First-principles data

| Compound | Case | Functional | Remark | Ea relative to separately adsorbed reactants [eV] |
|---|---|---|---|---|
| CH3C(O)CHC(CH2)O + O → CH2C(O)CHC(CH2)O + OH reaction with all species adsorbed on Co(0001) | - | RPBE//rev-vdW-DF2 | the barrier may be too low, as DFT didn't follow the whole path | 0.94 |
| NH2 + O → NH + OH reaction with all species adsorbed on Ru(10-11) | - | optB88-vdW//rev-vdW-DF2 | the same calculation in rev-vdW-DF2 missed its lab check; the barrier may be too low, as DFT didn't follow the whole path | 0.93 |
| surface reaction NH3(ads) + O(ads) → NH2(ads) + OH(ads) on Mo/N-terminated β-Mo2N(001) | - | optB88-vdW//rev-vdW-DF2 | the same calculation in rev-vdW-DF2 missed its lab check; the program warned about an electronic state; a lower minimum lies just before the saddle | 0.22 |
| surface step CoH* + H* → Co* + H2* on CoAl(110) terminated by both Al and Co | - | RPBE//rev-vdW-DF2 | may include the slab's own magnetism; the program warned about an electronic state; probably too high; only an estimate, as no saddle converged; the top lies below the separated reactants or products | 0.73 |
| reaction TiCpCl2* + AlH(CH3)2Cl* → Ti(CH3)CpCl2* + AlH(CH3)Cl* on Al-terminated γ-TiAl(110) | - | r2SCAN+rVV10//rev-vdW-DF2 | the same calculation in rev-vdW-DF2 missed its lab check; the energy of spin polarization is rev-vdW-DF2's; a bond is so stretched that an adsorbate may be little more than its pieces; the barrier may be far too high, as the path may not begin at the reactant's lowest pose; only an estimate, as no saddle converged; the slab's lower magnetic state isn't used; further bonds break past the saddle | 1.40 |
| N2H4* + F* → NH2NH* + HF* on Ir(111) (7.8 F/nm² precoverage) | lateral cell area: 1.03 nm² | rev-vdW-DF2 | this method missed its lab check on clean surfaces' barriers; a lower minimum lies just before the saddle | 0.54 |
| reaction Co(EtCp)2* + H* → Co(EtCp)* + EtCpH* on Si-terminated CoSi2(111) | EtCpH: 1-ethylcyclopentadiene | RPBE//rev-vdW-DF2 | the path may rise further; only an estimate, as no saddle converged | 2.42 |
| reaction Ir(acac)* + H* → Ir* + Hacac* on Si-terminated IrSi(011) (axes b < a < c) | Hacac: acetylacetone (enol), acac: acetylacetonate | rev-vdW-DF2 | this method missed its lab check | 1.53 |
| MoO2(CH3)I + H → MoO2I + CH4 reaction with all species adsorbed on Mo(321) | - | rev-vdW-DF2 | this method missed its lab check; only an estimate, as no saddle converged | 1.44 |
| reaction Si3H8* + I* → SiH3SiH2SiH2* + HI* on Sc/Si-terminated ScSi(010) (axes c < a < b) | - | RPBE//rev-vdW-DF2 | the program warned about an electronic state; only an estimate, as no saddle converged | 2.55 |
| CH2CHCH + O → CHCHCH + OH reaction with all species adsorbed on Ni(111) | - | RPBE//rev-vdW-DF2 | - | 1.24 |
| the reaction Rh(EtCp)(chd)* + O* → Rh(cyclo[C(CHCH3)CHCHCHCH])(chd)* + OH* on Rh(111) | chd: 1,3-cyclohexadiene | optB88-vdW//rev-vdW-DF2 | the same calculation in rev-vdW-DF2 missed its lab check | 1.09 |